DFT results

compound & symmetry & theory & calculated band gap [eV] \\
\hline
BaSnBrCl$_{3}$ & P2$_{1}$/m & hybrid DFT (HSE06) & 4.1 \\